Calculated properties

1. (100) Pb₃Sr₇N₂ surface [#65]: r2SCAN surface formation energy 0.6 J/m2
2. (110) InBaO₃ surface [#221]: r2SCAN E_vac − EF 5.8 eV
3. Ta₃CoS₆ [#182]: r2SCAN+rVV10 density ρ 7.73 g/cc, E_hull (compound itself excluded from the hull) -17 meV per atom, E_coh per atom 6.03 eV atom⁻¹, Fermi-level density of states 0.32 per eV per atom
4. ZrSc₄N₄ [#166], spin-orbit: if heavy: linear response in r2SCAN λep 0.43